Computed values

the reaction Ru(chd)(CO)3* → Ru(chd)(CO)2* + CO* on Al-terminated RuAl(100) precovered with 1.2 chd per nm² (1.61 nm² cell, chd: 1,3-cyclohexadiene) was studied in harmonic transition-state theory on rev-vdW-DF2 (remark: this method missed its lab check on clean surfaces' barriers; the saddle has no imaginary mode on a rigid slab; DFT didn't follow the whole path; may be too fast, as any rise to the separated fragments isn't counted), where its log10(k_f/s⁻¹) at 200 °C equals 2.5, its log10(k_f/s⁻¹) at 300 °C equals 4.3 and its log10(k_f/s⁻¹) at 400 °C equals 5.5.